Calculated properties

DFT (PBEsol) predicts that TaNb₂Ru₈Co (Cm) (-0.5% (001) biaxial strain) has a DOS within ~0.4 eV of EF of 1.113 states/eV per atom, a strain-induced change in total energy of 1.416 meV atom⁻¹ and an average in-plane stress (tensile positive) of -3.089 GPa.

DFT (PBEsol) gives AgBi2F8 (C2/m) a DOS within ~0.4 eV of EF of 0.345 states/eV per atom.

r²SCAN-L predicts that HfTiAsSb (P3m1) (P3m1 order with 25% unlike pairs) has a DOS within ~0.4 eV of EF of 0.622 states/eV per atom.

r²SCAN+rVV10 gives Fe₃MnPtNi₇ (Pmmm) a DOS within ~0.4 eV of EF of 0.620 states/eV per atom, a spin polarization P close to the Fermi level of -51.31 % and a maximum local spin moment of 3.770 Bohr magnetons.